Simulation summary

- ordered Mg₀.₅Cd₀.₅Se in P4̄m2, (1 0 0) surface plane, CdSe termination above MgSe, from the bulk band edges: HSE06 hybrid DFT ionization potential (IP) 6.7 eV
- ThCr2Si2-type SrPd2Sb2 in I4/mmm, Pd and Sb on each other's sites, charge: 0: r2SCAN meta-GGA formation energy of a close antisite pair 1.80 eV
- monoclinic ZrO2 in P21/c, Ca on Zr's site next to Sc on Zr's site: PBE0 (remark: the host may rearrange around Ca_Zr–Sc_Zr(0); the host may rearrange around Ca_Zr–Sc_Zr(-1)) (1-/0) acceptor level above the valence band 1.37 eV
- gallium tin oxide (Ga₄SnO₇) in Pmn2₁, O monovacancy, 4b position, fractional coordinates 0.14, 0.18, 0.65: DD-RSH-CAM (remark: further charges may be stable) (0/2+) transition level above the valence band 2.54 eV, (0/2+) transition level below the conduction band 2.63 eV
- zinc iridium fluoride (ZnIrF₆) in R3̄, (0001) surface plane, a half layer of Zn termination above 3 F, from the bulk band edges: HSE06 hybrid DFT electron affinity χ 7.9 eV
- galena (PbS) in Fm3̄m, Cr interstitial defect, under the most favorable growth conditions for the defect: r2SCAN+rVV10 with HSE06 band edges (remark: further charges may be stable) E_form (EF at midgap) 1.68 eV
- BaSi₇N₁₀ in Pc, Si monovacancy, site at 0.42 0.03 0.34, multiplicity 2, Wyckoff letter a: HSE06 hybrid DFT (remark: further charges may be stable) (2+/3+) triple donor level above the valence band 0.54 eV, (2+/3+) triple donor level below the conduction band 4.74 eV, (1+/2+) double donor level above the valence band 1.88 eV, (1+/2+) double donor level below the conduction band 3.39 eV, (2-/1+) transition level above the valence band 2.11 eV, (2-/1+) transition level below the conduction band 3.16 eV
- barium holmium oxide (Ba₃Ho₄O₉) in R32, (101̄1) surface plane, O termination above O and Ba, from the bulk band edges: HSE06 hybrid DFT (remark: 4f levels left out) electron affinity χ 0.7 eV
- intermetallic Ba₂Hg in I4/mmm: r2SCAN+rVV10 lattice strain on going from bulk to free-standing monolayer -1.4 %, bulk layer spacing d 7.59 Å, minimum interatomic separation between neighbouring layers 4.75 Å
- potassium scandium oxide (KScO₂) in R3̄m, antisite Sc on the K sublattice: r2SCAN with HSE06 band edges photoluminescence linewidth at 300 K for recombination of a valence-band hole with the defect in charge state +1 0.74 eV
- Sr2ScGaO5 in Ima2, N on O's site, site 4b at 0.25 0.66 0.34: r2SCAN with HSE06 band edges no. of unpaired electrons for defect charge +2 1, no. of unpaired electrons for defect charge +1 0.00, no. of unpaired electrons for defect charge 0 1, no. of unpaired electrons for defect charge -1 0.00
- Li₄CaB₂O₆ in Pnnm, O-site N, 4g site at (0.25, 0.86, 0): DD-RSH-CAM (1+/2+) double donor level above the valence band 0.79 eV, (1+/2+) double donor level below the conduction band 8.48 eV, (0/1+) donor level above the valence band 2.43 eV, (0/1+) donor level below the conduction band 6.85 eV, (1-/0) acceptor level above the valence band 5.24 eV, (1-/0) acceptor level below the conduction band 4.04 eV
- CuGa2AsS2 in I-4m2, Si on Ga's site, in the growth that favours it most: r2SCAN with HSE06 band edges E_form (EF at midgap) 0.47 eV
- m-HfO₂, complex formed by an O monovacancy and Hf-site Sc: HSE06 hybrid DFT Eb for EF = Ev + Eg/2 (energy released on pairing) 0.91 eV, Eb for n-type limit, EF = Ec (energy released on pairing) -0.30 eV, Eb for neutral pair from neutral constituents (energy released on pairing) 3.96 eV
- magnesium palladium platinum oxide (MgPdPt₂O₆) in Cmmm, Pt self-interstitial, μi fixed by the host's decomposition phases: r2SCAN with HSE06 band edges (remark: further charges may be stable) formation energy E_f of the defect with charge +2 for a Fermi level at the top of the valence band 2.73 eV
- quartz (SiO₂) in P3₂21, complex formed by a H interstitial defect and Si-site Mg: HSE06 hybrid DFT (1-/0) acceptor level above the valence band 1.93 eV, (1-/0) acceptor level below the conduction band 5.85 eV
- cesium terbium sulfide (CsTbS₂) in R3̄m, (0001) surface plane, a half layer of Cs termination above S, from the bulk band edges: r2SCAN+rVV10 (remark: 4f levels left out) electron affinity χ -0.4 eV
- AgC₃O₅N₅ in P2₁/c, hole trapped by its own lattice distortion: r2SCAN meta-GGA energy gain upon self-trapping 0.43 eV, Et − Ev 1.01 eV, structural distortion energy ΔE_dist 0.58 eV, migration barrier 0.17 eV
- tetradymite-type Bi₂Te₂Se: r2SCAN+rVV10 average volume per atom 33 Å^3/atom
- YNa₂KSi₆O₁₅ in Imma, Y-site Zr, under the most favorable growth conditions for the defect: r2SCAN with HSE06 band edges (remark: further charges may be stable) formation energy E_f of the defect with charge +1 for a Fermi level at the top of the valence band -4.43 eV
- wurtzite AlAs, As monovacancy: HSE06 hybrid DFT (remark: further charges may be stable) (1+/3+) transition level above the valence band 0.25 eV, (1+/3+) transition level below the conduction band 2.14 eV, (1-/1+) transition level above the valence band 1.28 eV, (1-/1+) transition level below the conduction band 1.12 eV, (3-/1-) transition level above the valence band 2.02 eV, (3-/1-) transition level below the conduction band 0.37 eV
- half-Heusler PdYSb, H interstitial defect: DD-RSH-CAM (1-/0) acceptor level above the valence band 0.01 eV, (1-/0) acceptor level below the conduction band 0.27 eV
- magnesium zinc sulfide (Mg₂ZnS₃) in Cc, Mg-site Li, site at 0 0.08 0, multiplicity 4, Wyckoff letter a: r2SCAN with HSE06 band edges emission FWHM at 300 K for electron capture in charge state 0 0.45 eV
- h-BN, complex formed by a B monovacancy and antisite N on the B sublattice: HSE06 hybrid DFT (remark: N_B–v_B(+2) may not be converged) total magnetic moment in charge state +2 1 μB
- sodium manganese oxide (Na₁₄Mn₂O₉) in P3̄, (0001) surface plane, 3 Na termination above 3 O, from the bulk band edges: HSE06 hybrid DFT ionization potential (IP) 2.6 eV
- yttrium silver selenide (YAgSe₂) in P2₁2₁2₁, Ag monovacancy: r2SCAN with HSE06 band edges (1-/0) acceptor level above the valence band 0.03 eV, (1-/0) acceptor level below the conduction band 2.03 eV
- BaMg2Bi2 in P-3m1, (10-11) surface, ending in Mg over Bi: r2SCAN+rVV10 out-of-plane displacement of outer magnesium atoms (positive away from the slab centre) -0.52 Å
- cesium thulium zinc telluride (CsTmZnTe₃) in Cmcm, Tm monovacancy, under the most favorable growth conditions for the defect: r2SCAN+rVV10 with HSE06 band edges (remark: further charges may be stable) E_form (EF at midgap) 1.00 eV
- LaV₀.₅Y₀.₅O₃ in Pnma, random substitutional alloy: r2SCAN+U mean abs. μ_spin in V spheres 1.50 μB
- ZnRh2Se4 in Fd-3m, interstitial Zn: HSE06 hybrid DFT (remark: further charges may be stable) (1+/2+) double donor level above the valence band 0.60 eV, (1+/2+) double donor level below the conduction band 0.73 eV, (0/1+) donor level above the valence band 0.67 eV, (0/1+) donor level below the conduction band 0.66 eV
- diamond-cubic Ge in Fd3̄m, complex formed by a Li interstitial defect and a Si substitutional: HSE06 hybrid DFT total magnetic moment in charge state +1 0 μB
- SnB₄O₇ in Pmn2₁, O-site Cl, site at 0 0.77 0.34, multiplicity 2, Wyckoff letter a: r2SCAN with HSE06 band edges (remark: further charges may be stable) no. of unpaired electrons for defect charge +1 0.00, no. of unpaired electrons for defect charge 0 1